Computed values

Formula, Symmetry, Case, Functional, Remark, Formation energy [eV per atom]
beta-Mn-type Mo3Al2C, -, -, PET-MAD-S 1.6 (machine-learned potential), -, -0.21
Pb4SnSe3TeS, Pm, -, LDA, doubtful: it includes the strain energy of another functional's geometry, -0.46
Mg2Ta4Se3S5, Pm, -, PET-MAD-S 1.6+D3(BJ) (machine-learned potential), -, -1.31
Hf2S3Te, C2/m, "two-dimensional crystal, 1-layer-thick film", rev-vdW-DF2, doubtful: it includes the strain energy of another functional's geometry, -1.47
TiRuCoGe, F-43m, -, WC, doubtful: it includes the strain energy of another functional's geometry, -0.55
LaAuGa6, P4/mmm, -, r2SCAN, -, -0.48
Ti8NbWN10, Cmmm, -, PBEsol, -, -1.65
HfTi2Fe3Ir2RhGa3, Cm, -, OFR2, doubtful: it includes the strain energy of another functional's geometry, -0.64
Na3LiBe4Sb4, I4mm, -, PET-OMAD-S (machine-learned potential), -, -0.18
Ta2ReMn, Pmma, -, HSE06, -, -0.11
In2AlBSb4, Cm, -, HSE06, doubtful: it includes the strain energy of another functional's geometry, 0.07
Ca2Ag2Al3Ga3, C2, -, LDA, doubtful: it includes the strain energy of another functional's geometry, -0.41
CoS2Cl2, C2/m, -, PBEsol, -, -0.50
YHf4Ru5, P4/mmm, -, r2SCAN+SOC, doubtful: it includes the strain energy of another functional's geometry, -0.78
PtOF2, Pca21, -, r2SCAN+D3(BJ), -, -1.08
CrCuAl, P4/nmm, -, SevenNet-l3i5 (machine-learned potential), -, -0.22